When BaRuO2N (Cmcm) is calculated with r2SCAN+rVV10, the spin polarisation of the current along its most favourable direction is 0.0 %, the maximum altermagnetic spin splitting is 0.00 eV and the average altermagnetic (AM) splitting of opposite-spin bands is 0.000 eV. We ran AFQMC on the volume (with the RPA's size correction and r2SCAN's curve) on Al₃SiO₅N (P1) and found that its AFQMC equilibrium volume is 8.46 Å3/atom and its B_0 (AFQMC) is 250 GPa. When Cs3Fe2Cl9 (P-3m1) (element: Fe) is calculated with r2SCAN+U+V (U and V by linear response), the maximum atomic moment m_max within r²SCAN+U+V is 4.04 Bohr magnetons. When Zn2Fe(CN)6 (P-31m) is calculated with r2SCAN+rVV10, the total magnetic moment per atom is 0.00 Bohr magnetons per atom. When W₉O₂₅Cl₄ (P1̄) is calculated with r²SCAN, the heat of formation is -2.14 eV atom⁻¹. When NaSrLaBr₆ (P3) is calculated with r2SCAN+rVV10, the volumetric mass density is 4.68 g/cm3, the E_hull (compound itself excluded from the hull) is -3 meV atom⁻¹ and the energy of cohesion is 4.03 eV atom⁻¹. We ran r2SCAN+U fit to orders, Monte Carlo on LiV₂F₆ (P3̄1c) (transition: Curie) and found that its Curie temperature from energy mapping is 105 K. We ran r2SCAN+rVV10 on Tb2Se2S (Immm) and found that its volumetric mass density is 6.07 g/cm3 and its E_hull (compound itself excluded from the hull) is 46 meV atom⁻¹. When Gd₃CrO₅Te (P4mm) is calculated with r2SCAN+U, the volumetric mass density is 7.52 g/cm3 and the E_hull (compound itself excluded from the hull) is 269 meV atom⁻¹. When KFe₂F₇ (I4/mmm) is calculated with GGA-PBE, the volume is 13.7 Å3/atom. When Ti4Be3Si3 (Amm2) is calculated with r²SCAN, the volumetric mass density is 3.86 g/cm3, the E_hull (compound itself excluded from the hull) is 26 meV atom⁻¹, the energy of cohesion is 5.00 eV atom⁻¹ and the DOS(E_F) is 0.40 per eV per atom. When CaPo (calcium polonide) (F4̄3m) is calculated with r²SCAN, the volumetric mass density is 4.34 g/cm3, the E_hull (compound itself excluded from the hull) is 271 meV atom⁻¹ and the energy of cohesion is 3.50 eV atom⁻¹. Measurements on CaPo (halite type, Fm-3m) find a density of 6.04 g/cm³.